| crystal | symmetry | system | functional | remark | result |
|---|---|---|---|---|---|
| tetragonal Ta$_2$WCu | P4/mmm, No. 123 | - | PET-OMat-S (machine-learned potential) | - | lowest zone-center optical phonon frequency (negative if imaginary) 101.0 cm^-1 |
| tetragonal Be$_2$SnGeP$_4$ | I-4, No. 82 | Pb incorporated on the Ge sublattice (Pb$_{Ge}$), 1 in 4 | r2SCAN | - | energy of substitution 1.06 eV |
| Ga3AlAs3Sb | R3m | - | mBEEF | doubtful: the gap is so narrow that the bands may be inverted | electron effective mass 0.05 m_0 |
| Mn3Fe2Co | - | (010) film, about 8 Å thick (on the ordered crystal's own axes), with Ni for the outermost Mn | PBEsol | doubtful | average nearest-neighbour interatomic distance 2.361 angstrom; thickness between the outermost atoms 6.189 angstrom; shortest interatomic distance between a substituted site and the remainder of the film 2.351 angstrom |